Computed values

## gaseous B(OMe)2, name: dimethoxoboron
ωB97X-D3(BJ) results
Hirshfeld partial charge on boron: 0.17 e
Hirshfeld charge per OMe ligand: -0.09 e
spin population (Hirshfeld) of the boron atom: 0.73
sum of Hirshfeld atomic spin populations within each methoxy group: 0.14

## gas-phase reaction SnMe2(OMe)2 → SnMe(OMe)2 + Me
ωB97M-V//PBE0-D3(BJ) results
reaction enthalpy for bond cleavage at 298 K: 286.8 kJ/mol
Gibbs free energy of reaction at 298 K and 1 bar: 238 kJ/mol
Gibbs free energy of reaction at 500 K and 1 bar: 204 kJ/mol
Gibbs free energy of reaction at 700 K and 1 bar: 169 kJ/mol